wurtzite GaN with Y on 41.7% of the cation sites, stress-free, one quasi-random Ga28Y20N48 cell; HSE (remark: not checked against measurements); longitudinal acoustic velocity along c (open circuit): 6.26 km/s
S(ads) on bare RuAl(110), atomic adsorption, coverage of 1.00 nm⁻²; vdW-DF2 (remark: the same calculation in r2SCAN+rVV10 missed its lab check); binding energy to the surface (negative if bound): -4.52 eV
Ru(dmpd)2 adsorbed on Ru(0001) precovered with 5.0 H per nm², 1.59 nm² cell, dmpd: 2,4-dimethylpentadienyl; rev-vdW-DF2 (remark: the search may have missed a lower arrangement of the layer); nearest-neighbour C_ads–Ru_surf distance: 2.22 angstrom; maximum Ru-C bond length within the adsorbate: 2.49 angstrom; max. C-C bond length (adsorbate): 1.51 angstrom; Ru-H bond length of the adsorbed species: 1.96 angstrom; C-H bond length of the adsorbed species: 1.15 angstrom
bare copper(111), inhibitor layer of 1-hexyne (bound by BuCCH → C6H9* + ½ H2), 0.7 molecules per nm² in a 1.48 nm² surface cell; r²SCAN+rVV10; work function φ: 4.29 eV